First-principles data

compound & case & functional & remark & mean nearest-neighbor distance of N [Å] & shortest nearest-neighbor distance of N [Å] & longest nearest-neighbor distance of N [Å] & displacement of N from the lattice site [Å] & mean nearest-neighbor distance of the replaced atom in the undoped host [Å] & mean linear lattice strain if the cell were freed [%] \\
\hline
4H polytype of SiC (P6₃mc) with nitrogen substituted for 2.78% of its carbon atoms (1.3×10²¹ dopants per cm³) & periodic array of neutral dopants, site beside 4 Si (hexagonal), at the undoped r2SCAN lattice, site symmetry 3m & r²SCAN & not checked against measurements; another form is close in energy, and other methods may prefer it & 1.914 & 1.913 & 1.917 & 0.00 & 1.886 & -0.094 \\